{"compound": "Mn2Pd6Cu", "space_group": "P42/mnm", "system": "(301) surface", "method": "r²SCAN", "surface energy per unit area [J m-2]": 1.53}